Al adatom overlayer on Ru(10-11), supercell area of 0.93 nm² by optB88-vdW//rev-vdW-DF2 (remark: not checked against measurements) → mean energy of formation per adsorbate from Al(s) at 1.1 per nm² -1.52 eV, mean energy of formation per adsorbate from Al(s) at 4.3 per nm² -1.49 eV, mean energy of formation per adsorbate from Al(s) at 7.6 per nm² -1.47 eV, mean energy of formation per adsorbate from Al(s) at 9.7 per nm² -1.35 eV, mean energy of formation per adsorbate from Al(s) at 11.9 per nm² -1.28 eV, mean energy of formation per adsorbate from Al(s) at 15.1 per nm² -1.17 eV
adlayer of EtCp on Si-terminated CoSi2(111), supercell area of 1.49 nm² by rev-vdW-DF2 (remark: not checked against measurements) → mean energy of formation per adsorbate from CH4(g) and H2(g) at 0.7 per nm² 6.27 eV, mean energy of formation per adsorbate from CH4(g) and H2(g) at 1.3 per nm² 6.32 eV, mean energy of formation per adsorbate from CH4(g) and H2(g) at 2.0 per nm² 6.32 eV, mean energy of formation per adsorbate from CH4(g) and H2(g) at 2.7 per nm² 6.41 eV, mean energy of formation per adsorbate from CH4(g) and H2(g) at 4.0 per nm² 6.71 eV, mean energy of formation per adsorbate from CH4(g) and H2(g) at 4.7 per nm² 6.97 eV